DFT results

DFT (PBEsol) run on As at the Σ7 (321)[-111] symmetric tilt grain boundary in bcc Mo, one solute atom per 0.93 nm² (remark: only its sign in r2SCAN was checked against measurements) finished: Rice-Wang change in work of separation per solute atom, solute at its most stable site on either fracture surface (negative if embrittling) = -1.64 eV